Computed values

Crystal; Symmetry; Case; Method; Remark; Result; lab value
InPdPtY; P63mc, no. 186; Sr_Y, 1/8 substitution; r²SCAN+SOC; -; average DOS within approximately ±0.4 eV of the Fermi level 0.502 states/eV per atom; -
ScYN2; P2/m, no. 10; V_N (q = 0) (site 2 of 4), 24-atom supercell, referenced to the pure elements; DFT-PBEsol; -; ΔEf 3.2 eV; -
Cu3FrS2; P-3m1, no. 164; Cu_i (q = 0), 36-site supercell; DFT-r2SCAN; -; "total spin magnetic moment of the cell 1 μB; largest single-site spin moment (m_max) 0.152 μB"; -
AgPdLa2Sb4; P-4m2, no. 115; Au_Pd, 1/4 substitution; DFT-PBEsol; -; substitution energy 0.2 eV; -
Y2AuZn; Fm-3m; (110) surface, 7.5 Å film; DFT-r2SCAN; -; average DOS within approximately ±0.2 eV of the Fermi level 0.834 states/eV per atom; -
Fe2RuZr3; P4/mmm, no. 123; -; DFT-r2SCAN; doubtful; "C44 18.96 GPa; Poisson's ratio (Hill) 0.353; longitudinal wave speed cL in a polycrystal 4.693 km s⁻¹; polycrystalline shear wave velocity 2.237 km s⁻¹; Debye temperature from elastic wave velocities 292.2 K"; -
In3AuSr3Ge2; P-62m, no. 189; -; DFT-PBEsol; without LO-TO splitting; highest Γ-point phonon frequency 154 cm^-1; -
(001) Sn5As4P surface; I4/mmm, no. 139; 14.2 Å thick layer; DFT-PBEsol; -; WF 4.2 eV; -
In3Ti5; P63/mcm, no. 193; N_i (q = 0), in the indium-rich limit, using a cell of 32 atoms; DFT-r2SCAN; -; ΔEf -4.4 eV; -
ZnAg4Pd5; P4/mmm, no. 123; -; DFT-r2SCAN; -; "cell parameter a 2.879 Å; unit-cell edge length c 18.84 Å"; -
W2RuPt; I4/mmm; (100) surface, 7.8 Å film; DFT-PBEsol; -; surface energy 3.6 J/m²; -
(010) RuTi2 surface; Cmcm, no. 63; 13.2 Å thick layer; HISS; -; WF 4.1 eV; -
cubic double perovskite TaGaSr2O6; -; V_O (q = 0), 40-site supercell; r²SCAN+D3(BJ); -; "calculated largest spacing between adjacent energy levels near the Fermi level 2.798 eV; calculated HOMO-LUMO gap 2.798 eV"; -
Sc4ZnC2Bi; P-6m2; (11-20) surface, 5.0 Å film; DFT-PBEsol; -; average DOS within approximately ±0.2 eV of the Fermi level 0.737 states/eV per atom; -
In2MgTe4; Ama2, no. 40; -; DFT-HSE06; -; calculated VBM–CBM gap 1.3 eV; -
Ga5RhSc; P4/mmm, no. 123; V_Ga (q = 0) (12-fold site), 28-atom supercell, referenced to the pure elements; OFR2; doubtful: it includes the strain energy of another functional's geometry; ΔEf 1.1 eV; -
In8Zr5Hf; Cmmm, no. 65; -; PET-MAD-S 1.6 (machine-learned potential); -; "polycrystalline shear wave velocity 2.431 km s⁻¹; Debye temperature from elastic wave velocities 280.7 K"; -
BiIrBa2O6; P-1, no. 2; -; GAM; -; "average DOS within approximately ±0.4 eV of the Fermi level 0.367 states/eV per atom; spin polarization ratio near the Fermi energy -79.35 %; largest single-site spin moment (m_max) 1.104 μB"; -
(110) Al3Zn surface; P4/mmm, no. 123; 10.0 Å thick layer; DFT-HSE06; -; calculated VBM–CBM gap 0.0 eV; -
(100) In5Sr surface; Cmmm, no. 65; 7.0 Å thick layer; DFT-r2SCAN; -; calculated VBM–CBM gap 0.0 eV; -
Ga2In4AsSb5; P3m1, no. 156; Ga_Sb (q = 0) (site 4 of 5), 36-site supercell; DFT-r2SCAN; -; "mean radial displacement of the defect's first coordination shell (positive outward) -0.179 Å; largest atomic shift in the host crystal 0.205 Å"; -
BaPtPdAl2; Cmme; -; DFT-PBEsol; doubtful: it relaxed to a cell whose proportions differ from the given one's by over 8%; "average DOS within approximately ±0.2 eV of the Fermi level 0.627 states/eV per atom; G_VRH 20.87 GPa; Young's modulus (Voigt–Reuss–Hill average) 58.03 GPa; C11 116.0 GPa; C12 71.20 GPa; C13 75.39 GPa"; -
ScFe4Ga; F-43m; Nb substituting for Sc, 1 in 4; DFT-PBEsol; -; "average DOS within approximately ±0.4 eV of the Fermi level 0.799 states/eV per atom; spin polarization ratio near the Fermi energy -6.32 %; largest single-site spin moment (m_max) 1.696 μB"; -
In2TeSe; P-3m1, no. 164; atomically thin sheet, 1L; HSE06+D3(BJ); -; calculated minimum vertical band gap 1.912 eV; -
2Ha-TaSe2; -; O_Se, 1/16 substitution; DFT (LDA); doubtful: the cells may differ in a second way, such as a distortion that only some of them made, so their differences needn't come from the stated change; average DOS within approximately ±0.4 eV of the Fermi level 0.635 states/eV per atom; -
MnKO4; -; (001)-oriented film, roughly 11 Å in thickness, outermost O sites occupied by S; PBEsol+U; -; calculated VBM–CBM gap 0.8 eV; -
Zn4Cd4S7Se; P3m1, no. 156; Cu_Zn (site 3 of 4), 1/12 substitution; DFT-PBEsol; doubtful; "total spin magnetic moment of the cell 0.469 μB; largest single-site spin moment (m_max) 0.154 μB"; -
L10 IrV; -; As_Ir, 1/16 substitution; MS-PBEl; -; average DOS within approximately ±0.4 eV of the Fermi level 0.935 states/eV per atom; -
Mn3Si; P4/mmm, no. 123; Ge_Si, 1/8 substitution; PBEsol+DMFT; -; "largest lasting magnetic moment of any d shell in the paramagnetic regime 1.912 μB; highest instantaneous on-site magnetic moment of the d electrons 2.554 μB"; -
zircon-type VYO4; -; As_V, 1/8 substitution; DFT-HSE06; -; "calculated largest spacing between adjacent energy levels near the Fermi level 4.621 eV; calculated HOMO-LUMO gap 4.621 eV"; undoped VYO4 (I41/amd): optical gap = 4.0 eV (absorption edge, approximate)
Cd4Se3Te; Amm2, no. 38; -; DFT-HSE06; -; "calculated largest spacing between adjacent energy levels near the Fermi level 1.145 eV; calculated HOMO-LUMO gap 1.145 eV"; -
L12 Rh3Ta; -; vanadium at the Rh position, 1/24 substitution; rMS-RPBEl; doubtful: it includes the strain energy of another functional's geometry; substitution energy 0.6 eV; -